Calculated properties

r2SCAN-D4//ωB97X-D3(BJ) predicts that the gas-phase dissociative electron attachment e⁻ + InCp3 → InCp2⁻ + Cp (remark: not checked against measurements) has a thermochemical threshold at 0 K of -0.84 eV.

RPBE//rev-vdW-DF2 predicts that SiH$_4$* dissociation to SiH$_3$* + H* over Si-precovered, Si-terminated tetragonal WSi$_2$(112) (7.2 adatoms/nm²) (in-plane cell area 1.24 nm²) (remark: the reactant is unbound in this method, so this means little) has a reaction barrier measured from the adsorbed reactant of 0.88 eV.

transition-state theory on ωB97M-V//r2SCAN+rVV10 with a CCSD(T) cluster correction gives the reaction O-H* + AlMe3 → O-AlMe2* + CH4 (first ligand exchange) on α-quartz SiO$_2$(0001) with 9.7 geminal silanols per nm² (A = 1.44 nm² per surface cell) (remark: r2SCAN+rVV10 missed its lab check on barriers) a log10 of the gas-surface reaction rate in s⁻¹ per free site at a reactant gas pressure of 1 Torr and 100 °C of 1.5, a log10 of the gas-surface reaction rate in s⁻¹ per free site at a reactant gas pressure of 1 Torr and 200 °C of 1.0, a log10 of the gas-surface reaction rate in s⁻¹ per free site at a reactant gas pressure of 1 Torr and 300 °C of 0.6, a log10 of the gas-surface reaction rate in s⁻¹ per free site at a reactant gas pressure of 1 Torr and 400 °C of 0.4, a log k (base 10, s⁻¹) referenced to the adsorbed state, T = 100 °C of 2.4 and a log k (base 10, s⁻¹) referenced to the adsorbed state, T = 200 °C of 4.5.

LC-ωPBE-D3(BJ)/SMD//B3LYP-D4 predicts that the aqueous cleavage of the Si-N bond of SiCl(OH)2-NHSiH3 (a cluster model of nitride with leftover Cl) by water (helped by NH3) (with 3 extra explicit water molecules and 1 M etchant, via an associative route) (remark: this method missed its lab check) has a Gibbs free energy of the product complex relative to the separated reactants at 25 °C of -24.2 kJ/mol.

r2SCAN ΔSCF on r2SCAN+rVV10 geometries predicts that an F atom (bonded to Cl) of intact adsorbed ClF3 on clean monoclinic ZrO$_2$(-111) slab (θ = 0.75 nm⁻²) (remark: not checked against measurements; at best metastable, as a reacted form is lower) has an initial-state part of the F 1s shift (relative to F bonded to Cl in gaseous ClF3, 1.61 Å from its heavy neighbour) of -2.91 eV.

harmonic transition-state theory on RPBE//rev-vdW-DF2 gives the reaction SiHCl3* → SiCl3* + H* on Si-terminated PtSi(011) (axes b < a < c) precovered with 3.8 CH3 per nm² (in-plane cell area 1.58 nm²) (remark: may be too fast, as any rise to the separated fragments isn't counted; the reactant is unbound in this method, so this means little) a log10 of the forward rate constant in s⁻¹ at 200 °C of 9.8, a log10 of the forward rate constant in s⁻¹ at 300 °C of 10.2 and a log10 of the forward rate constant in s⁻¹ at 400 °C of 10.5.

DD-RSH-CAM predicts that a B substitutional on P in GaAl$_3$P$_4$ (P-43m) (atomically ordered alloy) has a spectral width of the emission at room temperature (e⁻ capture, initial q = -1) of 0.36 eV.

harmonic transition-state theory on RPBE//rev-vdW-DF2 gives H$_2$O$_2$* dissociation to OOH* and H* on the Ir(111) surface with 1.9 preadsorbed EtCp ligands per nm² (in-plane cell area 1.61 nm²) (remark: any barrier to entering the layer is left out) a log10 of the reactive sticking probability at 300 °C, assuming no blocking by the layer of -8.0.

PBEsol gives the Ruddlesden–Popper (RP) compound Sr$_4$Zr$_3$O$_{10}$ (epitaxial (001) film, -2% in-plane biaxial strain, P21/c symmetry) (remark: not checked against measurements; the Ruddlesden-Popper cell can't hold tilts that may lower it) a lowest zone-centre optical mode frequency (34-atom cell, LO–TO splitting neglected) of 68 cm⁻¹ and a highest zone-centre optical phonon frequency in the 34-atom cell without LO-TO splitting of 799 cm⁻¹.

r2SCAN-D4//ωB97X-D3(BJ) predicts that the gas-phase dissociative electron attachment e⁻ + MgCp(SiH3) → MgCp⁻ + SiH3 (remark: not checked against measurements) has a thermochemical threshold at 0 K of 1.69 eV.

LAK on r2SCAN geometries gives a Ga atom (bonded to 4 O; 3.33 Å from the defect) at interstitial H (charge -1; as a hydroxyl; nearest metals Ga at 2.4 Å, Zn at 2.6 Å, In at 2.8 Å, Ga at 3.0 Å and Ga at 3.1 Å) in a-InGaZnO (In:Ga:Zn = 2:3:1) (remark: such values missed their lab check; a learned potential made the glass; metals trap two of the electrons, and in HSE06 such forms are almost never as stable as charge +1; includes a lasting rearrangement of the glass) a nuclear quadrupole coupling constant C_Q of ⁷¹Ga of 23.0 MHz.

PBEsol on rescaled r2SCAN geometries gives a single Ar atom inserted into amorphous Ti$_{37}$Al$_{27}$C$_{36}$ (mean over cells, most stable site half filled in equilibrium with ideal Ar gas) (remark: not checked against measurements; a site's energy may be too low, if the glass itself settled; a most stable site has a host atom moved to another place, and a lower one may have been missed; the glass itself settled at a site, which makes this unsure; a learned potential made the glass) a lg(p$_{gas}$/bar) at 25 °C of 65.8, a lg(p$_{gas}$/bar) at 100 °C of 53.9 and a lg(p$_{gas}$/bar) at 400 °C of 32.8.

PBEsol ΔSCF on r2SCAN+rVV10 geometries gives an N atom (in C2H6N; bonded to 2 C, and to In of the surface) of the adsorbed product of the step SiMe3(NMe2) → SiMe3* + NMe2* on clean (110) surface of InAs (θ = 0.64 nm⁻²) (remark: its lab check passed, but had no case like this; the product may have lower forms) an E$_B$(N 1s) (adsorbate-free surface E$_{vac}$ = 0, calibrated to one experimental line) of 401.76 eV.

HSE06 on r2SCAN+rVV10 geometries gives ferroelectric orthorhombic (Pca2_1) ZrO$_2$ with 1.56% uncompensated oxygen vacancies (per O site) (Zr$_{32}$O$_{63}$ supercell of a (111) film at 0% biaxial strain, uniform switching path through Pbcm with oxygen crossing the cation planes) (remark: not checked against measurements) a polarisation switching barrier of 159.5 meV per formula unit.

PBEsol on r2SCAN geometries gives a Hf substitutional on Nb in Nb$_4$N$_3$ (I4/mmm) (most favorable crystallographically distinct site) (remark: not checked against measurements) a heat of solution of hafnium (references: bulk Hf and bulk Nb) of -1.02 eV.

DD-PBE0 gives interstitial hydrogen in amorphous indium gallium tin oxide (In:Ga:Sn = 4:1:1) (sample #2, 155 atoms) (remark: a learned potential made the glass; not checked against measurements) a +1/-1 charge-state transition level measured downward from the CBM (each charge at its preferred site, non-hydride configurations excluded at -1) of -0.80 eV and a depth of the thermodynamic transition level ε(+1/-1) below the CBM, using the most stable site for each charge of -0.20 eV.

RPBE on rescaled r2SCAN geometries predicts that an Ar interstitial in ruthenium monosilicide (Pm-3m) (kick-out configuration with Ar on the Si site, P_Ar = 1 bar, in the absence of compound formation) (remark: not checked against measurements; the small cell strains the interstitial, raising its energy) has a base-10 logarithm of the solid solubility of argon at 100 °C in atoms per matrix atom of -182.4, a base-10 logarithm of the solid solubility of argon at 400 °C in atoms per matrix atom of -103.8 and a base-10 logarithm of the solid solubility of argon at 800 °C in atoms per matrix atom of -67.3.

LAK ΔSCF on r2SCAN geometries gives a Zn atom (with a share of the trapped electrons; neighbours O at 1.93, 2.00 and 2.05 Å; nearest metal Zn at 2.59 Å; 1.72 Å from the defect) at an O vacancy (charge 0; the missing O was bonded to 1 In and 3 Zn; nearest metals Zn at 1.7 Å, Zn at 1.7 Å, Zn at 1.7 Å, In at 2.5 Å and In at 3.4 Å) in amorphous In-Zn oxide (In:Zn = 1:5) (remark: not checked against measurements; a learned potential made the glass) a Zn 2p core-level binding energy shift relative to the Zn average in the defect-free film of -0.03 eV.

HSE06 on r2SCAN geometries predicts that an O atom (bonded to 1 In and 2 Ga at 1.85 to 2.01 Å) in amorphous In-Ga oxide (In:Ga = 1:5) (defect-free, quenched sample 5) (remark: such values missed their lab check; a learned potential made the glass) has a ¹⁷O C_Q of 5.37 MHz.

r2SCAN+rVV10 gives the etch step (*Si)SiF3 + Br(g) → *Si• + SiBrF3(g) (Br• breaking the last Si-Si back bond; once the site has reacted with 2 F2) on Si(111) with one F bonded to every outermost Si atom (surface area of 1.15 nm² per cell) (remark: not checked against measurements; an adsorbed atom starts beneath the surface; without the halogen atom's spin-orbit coupling) an adsorption energy before reaction (negative if bound) of -0.13 eV, an E$_{rxn}$, isolated reactants to isolated products of -2.12 eV and an E(adsorbed products) − E(separated reactants) of -2.54 eV.

r²SCAN gives an In atom (bonded to 6 O; 3.11 Å from the defect) at an O vacancy holding two H (charge +2; as one H on metal and a hydroxyl; the missing O was bonded to 3 In and 1 Zn; nearest metals In at 2.1 Å, In at 2.2 Å, Zn at 2.7 Å, In at 2.7 Å and Zn at 2.9 Å) in amorphous In-Ga-Zn oxide (In:Ga:Zn = 3:1:1) (remark: such values missed their lab check, which had only other elements; a learned potential made the glass) a ¹¹⁵In NQCC (C_Q) of -140 MHz and an electric-field-gradient (EFG) asymmetry η of 0.89.

r²SCAN predicts that an O atom (bonded to 2 In and 2 Ga at 1.92 to 2.34 Å) in amorphous In-Ga oxide (In:Ga = 1:2) (defect-free, quenched sample 5) (remark: such values missed their lab check; a learned potential made the glass) has a ¹⁷O C_Q of 4.60 MHz and an electric-field-gradient (EFG) asymmetry η of 0.09.

r2SCAN+rVV10//rev-vdW-DF2 gives atomic Cl adsorbed on Si-terminated Mo3Si(110) precovered with 3.0 CO per nm² (1.35 nm² cell) (remark: the same calculation in rev-vdW-DF2 missed its lab check on clean surfaces) an adsorption energy E$_{ads}$ (negative = bound) of -3.40 eV and an adsorption energy difference from the bare surface (positive if weaker) of -0.05 eV.

RPBE//rev-vdW-DF2 gives the reaction Ru(CH2CHCH2)2(cod)* → Ru(CH2CHCH2)(cod)* + CH2CHCH2* on Ru(0001) precovered with 1.9 CH2CHCH2 per nm² (1.59 nm² cell, cod: 1,5-cyclooctadiene) (remark: the path may rise further; a lower path may have been missed; only an estimate, as no saddle converged; the reactant is unbound in this method, so this means little) a reaction barrier measured from the adsorbed reactant of 0.75 eV.

r²SCAN predicts that an O atom (bonded to 2 Ga and 1 Zn; 3.36 Å from the defect) at two interstitial H from a split H2 (charge 0; as one H on metal and a hydroxyl; the metals nearest to either H are Ga at 1.6 Å, Ga at 2.4 Å, Ga at 2.5 Å, Zn at 2.8 Å and Ga at 3.0 Å) in amorphous Ga-Zn oxide (Ga:Zn = 5:1) (remark: not checked against measurements; a learned potential made the glass; with the core hole its sign may differ) has an initial-state O 1s core-level shift (CLS) from the mean O binding energy in the defect-free film of -0.01 eV and an O 1s binding energy shift without final-state effects, relative to the same atom in the absence of the defect of 0.10 eV.

DD-r2SCAN + one-dimensional multiphonon theory with HSE06 coupling gives a Cd substitutional on Sn in rutile tin dioxide (P4$_2$/mnm) (spin state with total moment 2 μB for defect charge 0 and 1 μB for defect charge -1) (remark: other routes probably dominate; depends on where the coupling is taken; such values missed their lab check badly, and real capture can be far faster) a hole capture cross-section σ$_p$ at room temperature via direct multiphonon emission, defect charge q = -1 before capture of 2.6e-20 cm².

rev-vdW-DF2//r2SCAN+rVV10 predicts that NH$_2$ on Cl- and NH-terminated β-Si$_3$N$_4$(0001) (6.0 and 6.0 per nm², respectively) (not dissociated, surface concentration 0.67E14 cm-2) (remark: not checked against measurements; at best metastable, as a reacted form is lower in r2SCAN+rVV10) has an adsorption energy (negative if bound) of -0.15 eV.

binary-encounter-Bethe (BEB) theory on G0W0 levels//ωB97X-D3(BJ) predicts that gaseous GeH2I (name: iodogermyl radical) (remark: not checked against measurements) has an energy of the electron-impact ionisation cross-section maximum of 52 eV.

optB88-vdW//rev-vdW-DF2 predicts that SiH$_2$I$_2$* ⟶ SiH$_2$I* + I* on a 8.9 nm⁻² Cl-precovered, Si-terminated IrSi(011) surface (b < a < c) (in-plane cell area 1.57 nm²) (remark: the same calculation in rev-vdW-DF2 missed its lab check on clean surfaces' barriers; DFT didn't follow the whole path) has a reverse barrier height, E$_b$,rev, from products at infinite separation on the surface of 1.92 eV.

HSE06-D3(BJ)//r2SCAN+rVV10 gives the etch step (*Ge)GeF3 + HCl(g) → *GeH + GeClF3(g) (HCl breaking the last Ge-Ge back bond; once the site has reacted with 2 F2) on Ge(100)-(2×1):F with one F per dimer atom (simulation cell of 1.28 nm²) (remark: not checked against measurements; may include the relief of strain in an etched pit; other bonds change too) an E(separated products) − E(separated reactants) of 1.23 eV and a final-state energy relative to the separated reactants (products still adsorbed) of 0.67 eV.

PBE0-D3(BJ) on r2SCAN+rVV10 geometries predicts that the reaction Ga-O + H2S → Ga-SH + H-O of one molecule with one Ga-O bond in Ga$_2$O$_3$ in the amorphous state (one bond chosen for a low-lying TS, d(Ga–O) = 1.91 Å, ∠Ga–O–Ga = 120° and 121° from this bond, 5 O on the attacked Ga, 3 Ga on the leaving O) (remark: barely checked against measurements; a learned potential made the glass; other bonds change too; probably about 0.2 eV too low, to judge by coupled cluster on molecules; the search is unsure in glasses with a metal; the attacked bond doesn't fully break) has a ΔE‡ (relative to the separated gas molecule and glass) of 0.57 eV and a ΔE‡ relative to the molecule's lowest minimum beside the bond of 0.66 eV.

r2SCAN + T-matrix and Boltzmann transport predicts that a N substitutional on Se in zincblende zinc selenide (-1 charge state, excluding phonon scattering by free carriers) (remark: this method missed its lab check on dopants that give free carriers; the defect's scattering is probably a little low) has a concentration of defects at which the phonon thermal conductivity at room temperature falls by 10% of 3.8e+19 cm⁻³ and a concentration of defects at which the phonon thermal conductivity at room temperature falls by 50% of 7.2e+20 cm⁻³.